formula; system; functional; remark; ground-state Si partial charge from intrinsic atomic orbitals [e]
a-SiO2-coated a-InGaZnO4 (model structure 2); "Si atom (bonded to 4 O at 1.60 to 1.64 Å; 2.8 Å from the defect's centre; 3.6 Å into the amorphous SiO2 from the interface) at an O vacancy (charge 0; 2.9 Å into the amorphous SiO2 from the interface) in a stack"; hybrid DFT (HSE06); "one small model of the interface; includes a wider rearrangement of the stack; atoms move off their sites; the carrier is trapped on other atoms nearby"; 1.84
SiO2 layer on the 4H-SiC(11-20) surface; "Si atom (bonded to 3 O at 1.66 to 1.70 Å and 1 Si at 2.39 Å; 1.5 Å from the defect's centre; 1.9 Å into the amorphous SiO2 from the interface) at an O vacancy (charge 0; 3.1 Å into the amorphous SiO2 from the interface) in a stack"; hybrid DFT (HSE06); one small model of the interface; 1.29
pseudomorphic Si0.5Ge0.5/Si(001); "Si atom (bonded to 1 Si at 2.36 Å and 2 Ge at 2.39 to 2.56 Å; 2.0 Å from the defect's centre; 3.5 Å into the Si0.5Ge0.5 from the interface) at a Ge vacancy (charge 0; 2.1 Å into the Si0.5Ge0.5 from the interface) in a stack"; hybrid DFT (HSE06); one small model of the interface; 0.03